Simulation summary

Ti2Pt2Se5Te3 (P3m1), I substituting for Te (site 2 of 3), 1 in 9 by r2SCAN+D3(BJ) → substitution energy 0.6 eV
(11-20)-oriented RuNi surface (#156), 3.9 Å film by DFT (PBEsol) → net magnetic moment 0.3 μB/atom
(11-20)-oriented ZrAgAl surface (#187), 11.2 Å film by DFT-LDA → work function 4.2 eV
VNb2TaO8 (#44) by r2SCAN meta-GGA (remark: not the ground state) → net magnetic moment 0.3 μB/atom
(101)-oriented D1a MoNi4 surface, 6.0 Å film by BEEF-vdW → work function 5.0 eV
(100)-oriented Au3Ag surface (#139), 4.1 Å film by r2SCAN meta-GGA → surface energy 1.1 J/m2
Au6Cu2Ga (#12), neutral Au on the Ga site (Au(Ga)), 36-atom cell by r2SCAN meta-GGA → mean outward shift of the defect site's first shell of neighbours 0.033 Å, largest shift of a host atom 0.166 Å
Mn2Ga5 (#127), substitutional Cu impurity at the Mn site (Cu(Mn)), 1 in 12 by DFT (PBEsol) → density of states within about 0.4 eV of the Fermi level 0.458 states/eV per atom, spin polarisation near the Fermi level -16.68 %, net spin moment of the cell 20.97 μB, largest spin moment on one atom 2.180 μB
Nb8RuAl3C4 (#44), neutral C vacancy (V(C)) (site 2 of 2), 32-atom cell by HSE06 hybrid DFT → density of states within about 0.4 eV of the Fermi level 0.376 states/eV per atom
Sc2AsPO6 (#160) by r2SCAN meta-GGA → bulk modulus 94 GPa
WMo2S6 (Cm), sheet, 4 layers by rVV10 → hole mass (harmonic mean over directions) 0.826 m_e
(110)-oriented Rh4NiIn5 surface (#123), 6.6 Å film by r2SCAN+rVV10 (remark: doubtful) → density of states within about 0.2 eV of the Fermi level 0.507 states/eV per atom
(101)-oriented TiRu3Al2 surface (#123), 11.4 Å film by GAM → work function 4.1 eV
Ni3Te2Se4 (#12) by SOGGA → calculated band gap 0.0 eV
Ti2GaN (#160) by PET-OMat-S (machine-learned potential) (remark: without LO-TO splitting) → highest zone-center phonon frequency 592 cm-1
Sr3SiO5 (P4/ncc), H substituting for O (5-fold site), 1 in 20 by SCAN+rVV10 → net spin moment of the cell 1 μB, largest spin moment on one atom 0.064 μB
HoNi4Au (#216) by DFT (PBEsol) (remark: doubtful) → density of states within about 0.4 eV of the Fermi level 1.791 states/eV per atom, spin polarisation near the Fermi level -48.08 %
Mo2N3 (#8), neutral C in an interstitial position (C(i)), 30-atom cell, N-rich by MACE-MPA-0 (machine-learned potential) → formation energy 1.3 eV
(100)-oriented RuCo4Ni2 surface (#107), 3.8 Å film by BEEF-vdW (remark: doubtful: it includes the strain energy of another functional's geometry) → surface energy 2.4 J/m2
(010)-oriented Hf5C4N surface (#71), 9.2 Å film by r2SCAN+SOC (remark: doubtful: it includes the strain energy of another functional's geometry) → surface energy 1.8 J/m2
RuSi4P4 (#1), substitutional Sb impurity at the P site (Sb(P)) (site 2 of 4), 1 in 16 by r2SCAN meta-GGA → lattice constant a 4.990 Å, lattice constant b 5.699 Å, lattice constant c 6.218 Å, mean distance from the doped site to its 4 nearest neighbours 2.536 Å, change in volume per atom 2.127 %
Hf3Mn2Ir (P4/mmm) by r2SCAN+rVV10 → formation energy -0.4 eV/atom
Nb5AlSn2 (#15) by r2SCAN meta-GGA (remark: doubtful: the cells may differ in a second way, such as a distortion that only some of them made, so their differences needn't come from the stated change) → lattice constant a 11.84 Å, lattice constant b 10.69 Å, lattice constant c 5.177 Å
1T-NbS2 (P-3m1), Sb substituting for S, 1 in 18 by optB88-vdW → density of states within about 0.4 eV of the Fermi level 0.504 states/eV per atom